First-principles data

PF₃ on CO-precovered Ru(0001) (5.9 CO/nm²), A = 1.02 nm² by rev-vdW-DF2 => adsorbate net charge from Bader charge analysis -0.03 e, ΔWF on adsorption 0.03 eV, highest unscaled harmonic adsorbate frequency ω_max 817 cm^-1